First-principles data

self-trapped holes (a peroxide at charge +2) in amorphous In-Ga-Zn oxide (In:Ga:Zn = 4:2:3), on atoms within a few Å of an O site at the top of the valence band, originally bonded to Zn at 1.90 Å, In at 2.04 Å, In at 2.17 Å by r²SCAN (remark: a learned potential made the glass; not checked against measurements, and a related check on crystals missed; one site in one model) → (0/2+) transition level below the conduction band 0.96 eV, (0/2+) transition level above the valence band 0.07 eV
N on O's site in amorphous In-Ga-Zn oxide (In:Ga:Zn = 3:2:1), at an O site originally bonded to Ga at 1.97 Å, In at 2.12 Å, In at 2.19 Å, In at 2.22 Å by r²SCAN (remark: a learned potential made the glass; not checked against measurements, and a related check on crystals missed; the RPA puts such levels lower in energy; one site in one model) → (-/+) transition level below the conduction band 0.67 eV
N adatom on a freestanding h-BN monolayer by rev-vdW-DF2 (remark: the conduction band edge is a weakly bound state; such values missed their lab check) → (0/+) donor level below the conduction band 4.82 eV, (-/0) acceptor level below the conduction band 2.76 eV
interstitial O in amorphous In-Ga-Zn oxide (In:Ga:Zn = 2:1:2), mean over sites by HSE06 (relaxed in HSE06) (remark: a learned potential made the glass; not checked against measurements, and a related check on crystals missed; the RPA puts such levels lower in energy) → (2-/0) transition level below the conduction band 0.77 eV